First-principles data

With DFT-r2SCAN, we obtain for SrMg8Ag4 (space group I4/mmm) a reflectivity for light of wavelength 450 nm of 68 %, a reflectivity for light of wavelength 550 nm of 76 %, a reflectivity for light of wavelength 633 nm of 81 % and a reflectivity for light of wavelength 650 nm of 82 %.
With DFT-r2SCAN, we obtain for Ir3Bi2S2 (space group C2/m, monoclinic) a reflectivity for light of wavelength 450 nm of 46 %, a reflectivity for light of wavelength 550 nm of 45 %, a reflectivity for light of wavelength 633 nm of 44 % and a reflectivity for light of wavelength 650 nm of 43 %.
With DFT-r2SCAN, we obtain for Y5Ir2Ge (space group I4/mcm, tetragonal) a reflectivity for light of wavelength 450 nm of 48 %, a reflectivity for light of wavelength 550 nm of 51 %, a reflectivity for light of wavelength 633 nm of 52 % and a reflectivity for light of wavelength 650 nm of 52 %.
With DFT-r2SCAN, we obtain for V4Mn5Si (space group P4/mmm) a reflectivity for light of wavelength 450 nm of 48 %, a reflectivity for light of wavelength 550 nm of 48 %, a reflectivity for light of wavelength 633 nm of 51 % and a reflectivity for light of wavelength 650 nm of 51 %.
With DFT-r2SCAN, we obtain for HfPd8Al2 (space group Immm) a reflectivity for light of wavelength 450 nm of 55 %, a reflectivity for light of wavelength 550 nm of 52 %, a reflectivity for light of wavelength 633 nm of 57 % and a reflectivity for light of wavelength 650 nm of 57 %.
With DFT-r2SCAN, we obtain for Fe8Ir (space group I4/mmm, tetragonal) a reflectivity for light of wavelength 450 nm of 51 %, a reflectivity for light of wavelength 550 nm of 53 %, a reflectivity for light of wavelength 633 nm of 56 % and a reflectivity for light of wavelength 650 nm of 56 %.
With DFT-r2SCAN, we obtain for Sc2Pt3AuSi4 (space group P-4m2) a reflectivity for light of wavelength 450 nm of 46 %, a reflectivity for light of wavelength 550 nm of 45 %, a reflectivity for light of wavelength 633 nm of 44 % and a reflectivity for light of wavelength 650 nm of 44 %.
With DFT-r2SCAN, we obtain for Cu3Au4Ga2 (space group C2/m) a reflectivity for light of wavelength 450 nm of 54 %, a reflectivity for light of wavelength 550 nm of 63 %, a reflectivity for light of wavelength 633 nm of 73 % and a reflectivity for light of wavelength 650 nm of 74 %.
Calculations on AlB2-type DyGa2 with DFT-r2SCAN yield a reflectivity for light of wavelength 450 nm of 43 %, a reflectivity for light of wavelength 550 nm of 45 %, a reflectivity for light of wavelength 633 nm of 50 % and a reflectivity for light of wavelength 650 nm of 52 %.
With DFT-r2SCAN, we obtain for RhPd2 (space group Immm, orthorhombic) a reflectivity for light of wavelength 450 nm of 70 %, a reflectivity for light of wavelength 550 nm of 72 %, a reflectivity for light of wavelength 633 nm of 75 % and a reflectivity for light of wavelength 650 nm of 75 %.
Calculations on Sc6Mg7 (space group R-3m) with DFT-r2SCAN yield a reflectivity for light of wavelength 450 nm of 45 %, a reflectivity for light of wavelength 550 nm of 52 %, a reflectivity for light of wavelength 633 nm of 56 % and a reflectivity for light of wavelength 650 nm of 56 %.
Calculations on Mo3Al2GeSi3 (space group C2, monoclinic) with DFT-r2SCAN yield a reflectivity for light of wavelength 450 nm of 48 %, a reflectivity for light of wavelength 550 nm of 47 %, a reflectivity for light of wavelength 633 nm of 47 % and a reflectivity for light of wavelength 650 nm of 47 %.
With DFT-r2SCAN, we obtain for Ca3Pd7Al2 (space group R-3m, rhombohedral) a reflectivity for light of wavelength 450 nm of 54 %, a reflectivity for light of wavelength 550 nm of 59 %, a reflectivity for light of wavelength 633 nm of 63 % and a reflectivity for light of wavelength 650 nm of 64 %.
Calculations on ScZr3Ir4 (space group Pmmm, orthorhombic) with DFT-r2SCAN yield a reflectivity for light of wavelength 450 nm of 46 %, a reflectivity for light of wavelength 550 nm of 51 %, a reflectivity for light of wavelength 633 nm of 53 % and a reflectivity for light of wavelength 650 nm of 54 %.
Calculations on Ca2CuZn (space group P4/mmm, tetragonal) with DFT-r2SCAN yield a reflectivity for light of wavelength 450 nm of 41 %, a reflectivity for light of wavelength 550 nm of 46 %, a reflectivity for light of wavelength 633 nm of 63 % and a reflectivity for light of wavelength 650 nm of 65 %.
With DFT-r2SCAN, we obtain for La2Ir4Sb3As (space group P-4m2) a reflectivity for light of wavelength 450 nm of 42 %, a reflectivity for light of wavelength 550 nm of 43 %, a reflectivity for light of wavelength 633 nm of 47 % and a reflectivity for light of wavelength 650 nm of 47 %.
With DFT-r2SCAN, we obtain for Ag8OF6 (space group R-3) a reflectivity for light of wavelength 450 nm of 16 %, a reflectivity for light of wavelength 550 nm of 18 %, a reflectivity for light of wavelength 633 nm of 20 % and a reflectivity for light of wavelength 650 nm of 20 %.
With r²SCAN+rVV10, we obtain for SrLa4Se5 (space group C2/m) a reflectivity for light of wavelength 450 nm of 11 %, a reflectivity for light of wavelength 550 nm of 21 %, a reflectivity for light of wavelength 633 nm of 20 % and a reflectivity for light of wavelength 650 nm of 23 %.
With DFT-r2SCAN, we obtain for Y2RhGe2 (space group P4/mbm) a reflectivity for light of wavelength 450 nm of 46 %, a reflectivity for light of wavelength 550 nm of 45 %, a reflectivity for light of wavelength 633 nm of 47 % and a reflectivity for light of wavelength 650 nm of 47 %.
Calculations on MgCo2Al (space group P4/mmm) with DFT-r2SCAN yield a reflectivity for light of wavelength 450 nm of 55 %, a reflectivity for light of wavelength 550 nm of 55 %, a reflectivity for light of wavelength 633 nm of 59 % and a reflectivity for light of wavelength 650 nm of 58 %.
Calculations on Sr2Ag5Ga3 (space group P-4m2, tetragonal) with DFT-r2SCAN yield a reflectivity for light of wavelength 450 nm of 65 %, a reflectivity for light of wavelength 550 nm of 69 %, a reflectivity for light of wavelength 633 nm of 69 % and a reflectivity for light of wavelength 650 nm of 68 %.
With DFT-r2SCAN, we obtain for WCo2RuP4 (space group P-6m2, hexagonal) a reflectivity for light of wavelength 450 nm of 47 %, a reflectivity for light of wavelength 550 nm of 49 %, a reflectivity for light of wavelength 633 nm of 55 % and a reflectivity for light of wavelength 650 nm of 57 %.
With DFT-r2SCAN, we obtain for TiNbAu4 (space group P4/mmm, tetragonal) a reflectivity for light of wavelength 450 nm of 47 %, a reflectivity for light of wavelength 550 nm of 52 %, a reflectivity for light of wavelength 633 nm of 50 % and a reflectivity for light of wavelength 650 nm of 52 %.
With DFT-r2SCAN, we obtain for La2Pd3ZnSi4 (space group P-4m2, tetragonal) a reflectivity for light of wavelength 450 nm of 45 %, a reflectivity for light of wavelength 550 nm of 48 %, a reflectivity for light of wavelength 633 nm of 47 % and a reflectivity for light of wavelength 650 nm of 46 %.
Calculations on ZrTiMnIr (space group F-43m, cubic) with DFT-r2SCAN yield a reflectivity for light of wavelength 450 nm of 64 %, a reflectivity for light of wavelength 550 nm of 61 %, a reflectivity for light of wavelength 633 nm of 57 % and a reflectivity for light of wavelength 650 nm of 57 %.
With DFT-r2SCAN, we obtain for Zr6Bi2Te (space group Amm2, orthorhombic) a reflectivity for light of wavelength 450 nm of 45 %, a reflectivity for light of wavelength 550 nm of 56 %, a reflectivity for light of wavelength 633 nm of 58 % and a reflectivity for light of wavelength 650 nm of 58 %.
With DFT-r2SCAN, we obtain for Hf2NiSi (space group P2_1/m, monoclinic) a reflectivity for light of wavelength 450 nm of 40 %, a reflectivity for light of wavelength 550 nm of 45 %, a reflectivity for light of wavelength 633 nm of 53 % and a reflectivity for light of wavelength 650 nm of 54 %.
Calculations on Ag6Ga2Al3 (space group R-3m) with DFT-r2SCAN yield a reflectivity for light of wavelength 450 nm of 78 %, a reflectivity for light of wavelength 550 nm of 77 %, a reflectivity for light of wavelength 633 nm of 78 % and a reflectivity for light of wavelength 650 nm of 78 %.
With DFT-r2SCAN, we obtain for SrRh4As2 (space group P4_2/mnm, tetragonal) a reflectivity for light of wavelength 450 nm of 57 %, a reflectivity for light of wavelength 550 nm of 64 %, a reflectivity for light of wavelength 633 nm of 65 % and a reflectivity for light of wavelength 650 nm of 65 %.
Calculations on Sr5Sn3 (space group I4/mcm, tetragonal) with DFT-r2SCAN yield a reflectivity for light of wavelength 450 nm of 52 %, a reflectivity for light of wavelength 550 nm of 52 %, a reflectivity for light of wavelength 633 nm of 50 % and a reflectivity for light of wavelength 650 nm of 48 %.
Calculations on Hf9InAl2 (space group P4/mmm) with DFT-r2SCAN yield a reflectivity for light of wavelength 450 nm of 55 %, a reflectivity for light of wavelength 550 nm of 60 %, a reflectivity for light of wavelength 633 nm of 60 % and a reflectivity for light of wavelength 650 nm of 59 %.
With DFT-r2SCAN, we obtain for La2PdGe3 (space group Imm2, orthorhombic) a reflectivity for light of wavelength 450 nm of 44 %, a reflectivity for light of wavelength 550 nm of 48 %, a reflectivity for light of wavelength 633 nm of 46 % and a reflectivity for light of wavelength 650 nm of 46 %.